First-principles data

r2SCAN molecular dynamics run on initially bare Si(100), with buckled dimers (p(2×2)), after adding 13.5 F per nm², one impact of a neutral 25 eV Ar atom, incident along the normal, aimed at a point 0.1 Å from the highest atom, which is F, on a line that passes 0.10 Å from F 1.0 Å above the top and 1.01 Å from Si 0.2 Å below the top, slab at 0 K (remark: the slab is thin for this impact; one trajectory, not a mean) finished: maximum depth d_max of Ar below the topmost host atom (negative above it) = -0.31 Å
r2SCAN molecular dynamics run on hydroxylated monoclinic HfO2(-111), with 2.3 terminal OH and 2.3 bridging OH per nm², one impact of a neutral 50 eV Ar atom, incident along the normal, aimed at a point 0.1 Å from the highest Hf atom, on a line that passes 1.78 Å from O 0.7 Å below the top and 0.10 Å from Hf 1.7 Å below the top, slab at 0 K (remark: the pseudopotentials make the closest collision's repulsion too high; one trajectory, not a mean) finished: maximum depth d_max of Ar below the topmost host atom (negative above it) = 0.41 Å, distance of closest approach between the projectile and any H atom = 2.20 Å, distance of closest approach between the projectile and any Hf atom = 1.38 Å, distance of closest approach between the projectile and any O atom = 1.98 Å